1. InGaZnO4 (amorphous, quench rate = 3 K/ps), O atom (bonded to 3 Ga at 1.85 to 1.89 Å), defect-free, melt-quenched sample 5: HSE06 on r2SCAN geometries (remark: such values missed their lab check; a learned potential made the glass) ¹⁷O NMR quadrupolar coupling parameter C_Q 5.67 MHz